First-principles data

Q: What does DFT-r2SCAN give for FeBi$_{2}$HfO$_{6}$ (010) (P2$_{1}$/c, No. 14) (9.0 Å film)?
A: The ionization potential is 4.28 eV.